Calculated properties

* K5AgS3 (P-62m, hexagonal), +3% biaxial strain in the (0001) plane: DFT (PBEsol) out-of-plane strain ε⊥ for the (0001) orientation 0.020 %
* ordered PbS0.5Se0.5 (R-3m, rhombohedral), +4.5% biaxial strain in the (0001) plane: DFT (PBEsol) out-of-plane strain ε⊥ for the (0001) orientation -5.038 %
* Au2In6Sn (P-3m1, trigonal), -1.2% biaxial strain in the (0001) plane: r2SCAN meta-GGA out-of-plane strain ε⊥ for the (0001) orientation 0.932 %
* InGa2Bi3 (P3m1, trigonal), +0.8% biaxial strain in the (0001) plane: DFT (PBEsol) out-of-plane strain ε⊥ for the (0001) orientation -0.615 %
* YGe2SbTe5 (P3m1), -1.5% biaxial strain in the (0001) plane: rev-vdW-DF2 out-of-plane strain ε⊥ for the (0001) orientation 1.168 %
* SnZrO3 (R3m, rhombohedral), +1% biaxial strain in the (0001) plane: DFT (PBEsol) out-of-plane strain ε⊥ for the (0001) orientation -1.116 %
* Ta2NbN3 (P-6), +0.5% biaxial strain in the (0001) plane: DFT (PBEsol) out-of-plane strain ε⊥ for the (0001) orientation -0.229 %
* Ti2Nb3N5 (P-6m2, hexagonal), -0.8% biaxial strain in the (0001) plane: DFT-LDA out-of-plane strain ε⊥ for the (0001) orientation 0.272 %
* ordered In0.75Ga0.25Se (P3m1, trigonal), +1% biaxial strain in the (0001) plane: PBE+D3(BJ) out-of-plane strain ε⊥ for the (0001) orientation -0.618 %
* HfReS2Se2 (P-6m2, hexagonal), +1.2% biaxial strain in the (0001) plane: rev-vdW-DF2 out-of-plane strain ε⊥ for the (0001) orientation -0.332 %
* Sn3SSe5 (R3, rhombohedral), -1.5% biaxial strain in the (0001) plane: PBE+D3(BJ) out-of-plane strain ε⊥ for the (0001) orientation 1.549 %
* CaSc2Si2O8 (P-3c1, trigonal), -1.6% biaxial strain in the (0001) plane: DFT (PBE) out-of-plane strain ε⊥ for the (0001) orientation 1.714 %
* L11 NiCu, -3.6% biaxial strain in the (0001) plane: DFT (PBEsol) out-of-plane strain ε⊥ for the (0001) orientation 2.406 %
* FeCo7 (P-6m2, hexagonal), -0.8% biaxial strain in the (0001) plane: DFT (PBEsol) out-of-plane strain ε⊥ for the (0001) orientation 0.473 %
* Bi2Te3 (R-3m, rhombohedral), -2.25% biaxial strain in the (0001) plane: PBE+D3(BJ) out-of-plane strain ε⊥ for the (0001) orientation 2.575 %
* InGa2AlO6 (R3), +2.4% biaxial strain in the (0001) plane: DFT (PBEsol) out-of-plane strain ε⊥ for the (0001) orientation -1.772 %
* β-MoSi2 (P6222), +3.6% biaxial strain in the (0001) plane: DFT (PBEsol) out-of-plane strain ε⊥ for the (0001) orientation -1.965 %
* Ni7Si4 (P-6m2, hexagonal), +3% biaxial strain in the (0001) plane: DFT (PBEsol) out-of-plane strain ε⊥ for the (0001) orientation -1.550 %
* Sn3S5Se (P3m1), +1.5% biaxial strain in the (0001) plane: PBE+D3(BJ) out-of-plane strain ε⊥ for the (0001) orientation -1.473 %
* Bi2TeSe (P3m1), +1.5% biaxial strain in the (0001) plane: PBE+D3(BJ) out-of-plane strain ε⊥ for the (0001) orientation -1.703 %
* VSiC2 (P3m1, trigonal), +1.6% biaxial strain in the (0001) plane: DFT (PBEsol) out-of-plane strain ε⊥ for the (0001) orientation -1.237 %
* In3AlGa2P3As3 (P31m, trigonal), +1% biaxial strain in the (0001) plane: DFT (PBE) out-of-plane strain ε⊥ for the (0001) orientation -0.446 %
* ordered AlP0.5As0.5 (R3m, rhombohedral), +3% biaxial strain in the (0001) plane: DFT (PBEsol) out-of-plane strain ε⊥ for the (0001) orientation -1.557 %
* Fe5NiO8 (R-3m), +0.5% biaxial strain in the (0001) plane: DFT (PBE) (remark: not the ground state) out-of-plane strain ε⊥ for the (0001) orientation -0.151 %
* ordered Sn0.125Si0.875C (P3m1, trigonal), +1.6% biaxial strain in the (0001) plane: r2SCAN meta-GGA out-of-plane strain ε⊥ for the (0001) orientation -0.303 %
* Ga2AsBr (R3m, rhombohedral), -0.5% biaxial strain in the (0001) plane: rev-vdW-DF2 out-of-plane strain ε⊥ for the (0001) orientation 0.341 %
* Mg4As2O9 (P-3c1, trigonal), -1.2% biaxial strain in the (0001) plane: DFT (PBE) out-of-plane strain ε⊥ for the (0001) orientation 0.536 %
* δ-GaSe, -1.2% biaxial strain in the (0001) plane: PBE+D3(BJ) out-of-plane strain ε⊥ for the (0001) orientation 0.669 %
* Pb2Cd2SnTe5 (R3m, rhombohedral), -0.75% biaxial strain in the (0001) plane: r2SCAN meta-GGA out-of-plane strain ε⊥ for the (0001) orientation 0.731 %
* MoP (P-6m2, hexagonal), +1.2% biaxial strain in the (0001) plane: DFT (PBE) out-of-plane strain ε⊥ for the (0001) orientation -0.710 %
* hexagonal Gd2O3 (P-3m1), +1% biaxial strain in the (0001) plane: DFT (PBEsol) out-of-plane strain ε⊥ for the (0001) orientation -1.176 %
* Pt3Se4Te2 (P3m1, trigonal), -2% biaxial strain in the (0001) plane: rev-vdW-DF2 out-of-plane strain ε⊥ for the (0001) orientation 3.170 %